Task: estimate the r2SCAN ΔSCF on HSE06 geometries result for a Si atom (bonded to 1 H at 1.55 Å, 1 O at 1.73 Å and 3 Si at 2.40 to 2.52 Å; bonded to the added H; 2.0 Å into the Si from the interface) at interstitial H (charge -1; 2.5 Å into the Si from the interface) in a stack of SiO2 on Si(001) (model 2) (remark: atoms' shifts narrowly missed their lab check; one small model of the interface; the frozen core made Si's shifts 12% too large in test molecules).
Answer: Si 2p BE shift vs. the same atom without the defect -0.93 eV

Task: estimate the r2SCAN ΔSCF result for substitutional Bi adjacent to substitutional C in Si (charge +1, atom: Si with 1 C at 1.99 Å and 3 Si at 2.38 to 2.41 Å, 2.0 Å from the defect) (remark: such values missed their lab check; one k-point can split like atoms by about 0.3 eV; the frozen core may make Si's shifts 10 to 20% too large).
Answer: Si 2p XPS chemical shift relative to the defect-free host 0.89 eV, initial-state Si 2p binding-energy shift with respect to the pristine crystal 0.86 eV and ΔEB(Si 2p) due to final-state effects (vs. the pristine host) 0.03 eV